monoclinic HfO2 (space group P21/c), nitrogen-calcium pair (N_O–Ca_Hf), charge +1, spin 1, on the O site with 3 Hf at a mean 2.08 Å, about C1 symmetry, nucleus: N with 1 O at 1.26 Å, 2 Hf at 2.30 to 2.93 Å and 1 Ca at 2.37 Å, part of the defect and with the most spin | HSE | PAW-sphere p spin population of the atom: 0.905 electrons
α-Al2O3, copper-gallium pair (Cu_i–Ga_Al), charge +2, spin 1/2, about C1 symmetry, nucleus: O with 1 Cu at 1.91 Å and 4 Al at 1.91 to 2.09 Å, 1.91 Å from the atom with the most spin | HSE | PAW-sphere p spin population of the atom: 0.073 electrons
wurtzite GaN (space group P63mc), Li on Ga's site next to P on N's site, charge -1, spin 1/2, about C3v symmetry, nucleus: Li with 3 N at 1.95 to 1.96 Å, 1 P at 2.37 Å and 3 Ga at 2.69 Å, part of the defect, 2.37 Å from the atom with the most spin | HSE | PAW-sphere p spin population of the atom: 0.002 electrons